DFT results

Calculations on Mo incorporated on the Zr sublattice in monoclinic zirconium(IV) oxide (charge +1, spin 1/2, about C1 symmetry, nucleus: Zr with 7 O at 2.05 to 2.27 Å, 3.43 Å from the atom with the most spin) with DD-PBE0 on HSE06 geometries (remark: not checked against measurements) yield a quadrupole coupling eQVzz/h of ⁹¹Zr of -26.7 MHz.

With PBEsol on HSE06 geometries, we obtain for the H interstitial neighboring Sc incorporated on the Hf sublattice in ordered Hf₀.₅Zr₀.₅O₂ (Pc) (polar orthorhombic phase, Hf and Zr in alternate (001) planes, charge -1, spin 1/2, about C1 symmetry, nucleus: Zr with 7 O at 2.05 to 2.25 Å, 3.54 Å from the atom with the most spin) (remark: not checked against measurements; this charge is never the stable one) a quadrupole coupling eQVzz/h of ⁹¹Zr of -21.5 MHz.